Relaxed structures from a DFT study of GaAlAs2 (P-4m2) with Si on 12.5% of the Al sites (1.4×10²¹ cm⁻³); ordered alloy, periodic array of neutral dopants, at the undoped r2SCAN lattice

They can include metastable forms, forms that only their symmetry keeps from distorting, and reference structures, such as a clean host or a free molecule. Many lattices were held, and may come from another functional.

A doped cell (Al7Ga8SiAs16), relaxed in r2SCAN on the undoped crystal's lattice:
{"group": "I-42m", "cell": {"a": 11.354, "c": 11.338}, "sites": [["Al", "2a", 0, 0, 0], ["Al", "4c", 0, 0.5, 0], ["Al", "8i", 0.2492, 0.2492, 0.4979], ["As", "8i", 0.1218, 0.1218, 0.6222], ["As", "8i", 0.1261, 0.1261, 0.1237], ["As", "16j", 0.1243, 0.3742, 0.875], ["Ga", "16j", 0.0024, 0.2499, 0.2503], ["Si", "2b", 0, 0, 0.5]]}
